Calculated properties

1. Cu at the Σ5 (310)[001] symmetric tilt grain boundary in bcc Ta, one solute atom per 1.04 nm²: r2SCAN meta-GGA (remark: not checked against measurements; the host has moments that may be an artifact; the cut leaves faces that lie above the crystal's plain ones) free-surface segregation energy, ΔE_seg^FS, relative to substitutional solute in bulk Ta, for the lowest-energy site on either fracture surface (negative = segregation favored) -1.32 eV